Simulation summary

* gallium(III) nitride, gallium–nitrogen divacancy, charge +2, spin 1, about Cs symmetry, nucleus: N with 4 Ga at 1.94 to 1.95 Å, 3.0 Å from the atom with the most spin, mean of 2 alike: HSE06 smallest-magnitude principal value of the ¹⁴N hyperfine tensor 0.91 MHz, intermediate-magnitude principal value of the ¹⁴N hyperfine tensor 0.92 MHz, A(¹⁴N) principal value (largest in magnitude) 4.04 MHz, core spin-polarisation contribution to the ¹⁴N Fermi contact term -0.98 MHz
* β-Si3N4 [P63/m], Al on Si's site next to a vacancy of N, charge +1, spin 1/2, on the N site with 3 Si at a mean 1.73 Å, about Cs symmetry, nucleus: N with 3 Si at 1.69 to 1.76 Å, 1.69 Å from the atom with the most spin, mean of 2 alike, the higher in isotropic coupling's size of 2 such: HSE06 (remark: this charge is never the stable one) smallest-magnitude principal value of the ¹⁴N hyperfine tensor 4.42 MHz, intermediate-magnitude principal value of the ¹⁴N hyperfine tensor 4.51 MHz, A(¹⁴N) principal value (largest in magnitude) 9.52 MHz, core spin-polarisation contribution to the ¹⁴N Fermi contact term -1.43 MHz
* monoclinic HfO2 [P21/c], F on O's site next to N on O's site, charge +1, spin 1/2, on the O site with 3 Hf at a mean 2.08 Å and the O site with 3 Hf at a mean 2.08 Å, about C1 symmetry, nucleus: N with 3 Hf at 2.10 to 2.18 Å, part of the defect and with the most spin: HSE06 (remark: this charge is never the stable one) smallest-magnitude principal value of the ¹⁴N hyperfine tensor -19.4 MHz, intermediate-magnitude principal value of the ¹⁴N hyperfine tensor -20.1 MHz, A(¹⁴N) principal value (largest in magnitude) 88.8 MHz, core spin-polarisation contribution to the ¹⁴N Fermi contact term -36.3 MHz
* disilicon dinitride oxide [Cmc21], C incorporated on the N sublattice next to interstitial H, charge -1, spin 1/2, about C1 symmetry, nucleus: N with 3 Si at 1.68 to 1.74 Å, 2.27 Å from the atom with the most spin: HSE06 (remark: this charge is never the stable one) smallest-magnitude principal value of the ¹⁴N hyperfine tensor 6.05 MHz, intermediate-magnitude principal value of the ¹⁴N hyperfine tensor 6.29 MHz, A(¹⁴N) principal value (largest in magnitude) 11.1 MHz, core spin-polarisation contribution to the ¹⁴N Fermi contact term -1.34 MHz
* 4H-silicon carbide [P63mc], interstitial N next to interstitial O, 4H polytype, charge 0, spin 1/2, about Cs symmetry, nucleus: N with 1 C at 1.35 Å and 2 Si at 1.72 to 1.83 Å, part of the defect and with the most spin: HSE06 (remark: this charge is never the stable one) smallest-magnitude principal value of the ¹⁴N hyperfine tensor -5.72 MHz, intermediate-magnitude principal value of the ¹⁴N hyperfine tensor -5.85 MHz, A(¹⁴N) principal value (largest in magnitude) 54.2 MHz, core spin-polarisation contribution to the ¹⁴N Fermi contact term -20.0 MHz
* aluminum nitride, antisite Al on the N sublattice, charge 0, spin 1, about C3v symmetry, nucleus: N with 4 Al at 1.85 to 1.90 Å, 3.1 Å from the atom with the most spin, mean of 3 alike: HSE06 smallest-magnitude principal value of the ¹⁴N hyperfine tensor 0.80 MHz, intermediate-magnitude principal value of the ¹⁴N hyperfine tensor 0.90 MHz, A(¹⁴N) principal value (largest in magnitude) 2.04 MHz, core spin-polarisation contribution to the ¹⁴N Fermi contact term -0.31 MHz
* boron nitride [F-43m], vacancy on the B sublattice, charge -2, spin 1/2, about C3v symmetry, nucleus: N with 3 B at 1.52 Å, with the most spin: HSE06 smallest-magnitude principal value of the ¹⁴N hyperfine tensor 22.3 MHz, intermediate-magnitude principal value of the ¹⁴N hyperfine tensor 22.3 MHz, A(¹⁴N) principal value (largest in magnitude) 131 MHz, core spin-polarisation contribution to the ¹⁴N Fermi contact term -35.7 MHz